DFT results

HSE06 predicts that the Se_{Si}-Te_{Si} complex in diamond cubic elemental silicon in Fd-3m, No. 227 (charge +1, spin 1/2, about C3v symmetry, nucleus: Si with 4 Si at 2.35 to 2.36 Å, 3.68 Å from the atom with the most spin, mean of 6 alike) (remark: probably depends on the cell's size; sensitive to the k-mesh; the isotropic part lacks core polarization) has an isotropic ²⁹Si hyperfine coupling a of -14.6 MHz and an axial ²⁹Si hyperfine coupling b (A∥ = a + 2b) of -0.66 MHz.
PBEsol on HSE06 geometries predicts that the Cl_{C}-N_{C} complex in 4H-carborundum (4H polytype, charge -1, spin 1/2, on the hexagonal site of C and the hexagonal site of C, about C1 symmetry, nucleus: Si with 4 C at 1.88 to 1.90 Å, 2.68 Å from the atom with the most spin) (remark: the isotropic part lacks core polarization) has an isotropic ²⁹Si hyperfine coupling a of -19.8 MHz and an axial ²⁹Si hyperfine coupling b (A∥ = a + 2b) of -1.65 MHz.